We ran AMSET without the carriers' screening of phonons (r²SCAN's bands fitted to HSE06's, with spin-orbit coupling) on orthorhombic Ga2Te5 [#58] and found that its fraction of hole scattering due to polar phonons in the pure crystal at 600 K is 90 %, its AMSET peak σS² along the most favorable axis divided by σS² along the least favorable axis at equal p-type doping and 600 K is 522.5, its peak thermoelectric power factor (PF) for holes along the most favorable axis calculated with AMSET at 600 K is 29.4 μW/(cm K²), its electrical conductivity σ computed with AMSET for 10¹⁹ cm⁻³ hole doping at 600 K is 11 S/cm and its μ_h (p = 10¹⁹ cm⁻³, 600 K, AMSET) is 7 cm²/(V s).
When Te8S [C2] (temperature: 600, bands: hse06, carriers: holes, doping: 19) is calculated with AMSET without the carriers' screening of phonons (r²SCAN's bands fitted to HSE06's, with spin-orbit coupling), the fraction of hole scattering due to polar phonons in the pure crystal at 600 K is 75 %, the intrinsic hole–polar-phonon scattering rate at 600 K is 56.4 per ps, the electrical conductivity σ computed with AMSET for 10¹⁹ cm⁻³ hole doping at 600 K is 102 S/cm and the thermoelectric power from AMSET for 10¹⁹ holes/cm³ at 600 K is 328 μV K⁻¹.
We ran AMSET without the carriers' screening of phonons (r²SCAN's bands fitted to HSE06's, with spin-orbit coupling) on orthorhombic Cu2CdSiTe2Se2 [#42] and found that its fraction of hole scattering due to polar phonons in the pure crystal at 600 K is 94 %, its AMSET peak σS² along the most favorable axis divided by σS² along the least favorable axis at equal p-type doping and 600 K is 5.3, its peak thermoelectric power factor (PF) for holes along the most favorable axis calculated with AMSET at 600 K is 52.3 μW/(cm K²), its electrical conductivity σ computed with AMSET for 10¹⁹ cm⁻³ hole doping at 600 K is 49 S/cm and its μ_h (p = 10¹⁹ cm⁻³, 600 K, AMSET) is 30 cm²/(V s).
When monoclinic ordered HgAs1.5P0.5 [#4] is calculated with AMSET without the carriers' screening of phonons (r²SCAN's bands fitted to HSE06's, with spin-orbit coupling), the fraction of hole scattering due to polar phonons in the pure crystal at 600 K is 89 %, the AMSET peak σS² along the most favorable axis divided by σS² along the least favorable axis at equal p-type doping and 600 K is 2.6, the peak thermoelectric power factor (PF) for holes along the most favorable axis calculated with AMSET at 600 K is 26.2 μW/(cm K²), the electrical conductivity σ computed with AMSET for 10¹⁹ cm⁻³ hole doping at 600 K is 23 S/cm and the μ_h (p = 10¹⁹ cm⁻³, 600 K, AMSET) is 14 cm²/(V s).
When tetragonal Cu4MgNb2Te8 [#121] is calculated with AMSET without the carriers' screening of phonons (r²SCAN's bands fitted to HSE06's, with spin-orbit coupling), the fraction of hole scattering due to polar phonons in the pure crystal at 600 K is 93 %, the AMSET peak σS² along the most favorable axis divided by σS² along the least favorable axis at equal p-type doping and 600 K is 32.2, the peak thermoelectric power factor (PF) for holes along the most favorable axis calculated with AMSET at 600 K is 20.4 μW/(cm K²), the electrical conductivity σ computed with AMSET for 10¹⁹ cm⁻³ hole doping at 600 K is 42 S/cm and the μ_h (p = 10¹⁹ cm⁻³, 600 K, AMSET) is 26 cm²/(V s).
We ran AMSET without the carriers' screening of phonons (r²SCAN's bands fitted to HSE06's, with spin-orbit coupling) on tetragonal Cu2MgGeTe4 [#121] and found that its fraction of hole scattering due to polar phonons in the pure crystal at 600 K is 86 %, its AMSET peak σS² along the most favorable axis divided by σS² along the least favorable axis at equal p-type doping and 600 K is 1.0, its peak thermoelectric power factor (PF) for holes along the most favorable axis calculated with AMSET at 600 K is 34.9 μW/(cm K²), its electrical conductivity σ computed with AMSET for 10¹⁹ cm⁻³ hole doping at 600 K is 156 S/cm and its μ_h (p = 10¹⁹ cm⁻³, 600 K, AMSET) is 97 cm²/(V s).
When triclinic ordered HgAs0.75P1.25 [#1] is calculated with AMSET without the carriers' screening of phonons (r²SCAN's bands fitted to HSE06's, with spin-orbit coupling), the fraction of hole scattering due to polar phonons in the pure crystal at 600 K is 94 %, the AMSET peak σS² along the most favorable axis divided by σS² along the least favorable axis at equal p-type doping and 600 K is 1.2, the peak thermoelectric power factor (PF) for holes along the most favorable axis calculated with AMSET at 600 K is 17.0 μW/(cm K²), the electrical conductivity σ computed with AMSET for 10¹⁹ cm⁻³ hole doping at 600 K is 61 S/cm and the μ_h (p = 10¹⁹ cm⁻³, 600 K, AMSET) is 38 cm²/(V s).
When tetragonal LaAgSe2 [#113] is calculated with AMSET without the carriers' screening of phonons (r²SCAN's bands fitted to HSE06's, with spin-orbit coupling), the fraction of hole scattering due to polar phonons in the pure crystal at 600 K is 99 %, the AMSET peak σS² along the most favorable axis divided by σS² along the least favorable axis at equal p-type doping and 600 K is 1.1, the peak thermoelectric power factor (PF) for holes along the most favorable axis calculated with AMSET at 600 K is 5.1 μW/(cm K²), the electrical conductivity σ computed with AMSET for 10¹⁹ cm⁻³ hole doping at 600 K is 13 S/cm and the μ_h (p = 10¹⁹ cm⁻³, 600 K, AMSET) is 8 cm²/(V s).